DFT results

crystal; symmetry; theory; electron effective mass [m_e]
C10H16Cl4N6Pd; P-1, no. 2; r2SCAN+rVV10; 1.80
C7H9NO2S; P1, no. 1; r2SCAN+rVV10; 2.70
C26H26N2S4; P1, no. 1; r2SCAN+rVV10; 1.40
C15H16AgN3O3S; P-1, no. 2; r2SCAN+rVV10; 3.70
Sr3EuN2I2; P3m1, no. 156; r2SCAN+rVV10; 0.89
AcGeRuO6; P-31c; r2SCAN; 4.00
KBe2GaF8; C2/m, no. 12; r2SCAN; 0.76
Al(OH)2At·2H2O; C2/c; r2SCAN+rVV10; 0.35
CuBeAsO4; I-4, no. 82; r2SCAN; 0.45
Na2CaCdAs2; Pmc21, no. 26; r2SCAN; 0.11
CsEr5S8; C2/m, no. 12; r2SCAN+rVV10; 0.60
RbNa2AgF8; P-1, no. 2; r2SCAN; 11.00